Computed values

interstitial O near the interface of SiO2 on the polar faces of 4H-SiC (model 3), 4.6 Å into the 4H-SiC from interface 1, the Si face, (0001), of 4H-SiC against SiO2, bonded to 1 C + 1 Si at charge 0, bonded to 3 Si at charge -2 by r2SCAN (remark: one site in one model; a metastable level in HSE06; the same calculation in HSE06 missed its lab check) → E(-1/-2) − EV in terms of the 4H-SiC valence band edge 1.72 eV